DFT results

We ran HSE06 hybrid DFT on the (11-20) face of Cs2PdTeO6 (P-3m1) (9.6 Å film) and found that its calculated band gap is 3.3 eV.
When the (10-10) face of Pd4Cu3Al2 (P-3m1) (10.9 Å film) is calculated with HSE06 hybrid DFT, the calculated band gap is 0.0 eV.
When CaSn2Sb2 (P21/m) is calculated with BEEF-vdW, the calculated band gap is 0.0 eV.
We ran HSE06 hybrid DFT on MgPt2Ga (P63/mmc) and found that its calculated band gap is 0.0 eV.
We ran HISS+SOC on the (110) face of Ba2Se3 (I41md) (12.8 Å film) and found that its calculated band gap is 2.4 eV.
We ran GAM on the (010) surface of TiWNi2Si2 (P21/m) (7.2 Å film) and found that its calculated band gap is 0.0 eV.
When Sc4RuPd2Zn (C2/m) is calculated with SG4, the calculated band gap is 0.0 eV.
When the (11-20) face of cesium bromide (CsBr) (P63/mmc) (12.4 Å film) is calculated with HSE06 hybrid DFT, the calculated band gap is 4.7 eV. As measured, bulk CsBr (CsCl type, Pm-3m) has a band gap of 7.3 eV (mostly low-temperature values).
When In6Ga4As3P3Sb4 (C222) is calculated with GAM, the calculated band gap is 0.0 eV.
We ran optPBE-vdW on the (100) face of InGaAl3P5 (Imm2) (3.9 Å film) and found that its calculated band gap is 1.9 eV.
We ran HSEsol on the (100) face of Sc4AsTe3 (I4/mmm) (14.2 Å film) and found that its calculated band gap is 0.0 eV.
When Ir4Rh5 (I4/mmm) is calculated with HSE06 hybrid DFT, the calculated band gap is 0.0 eV.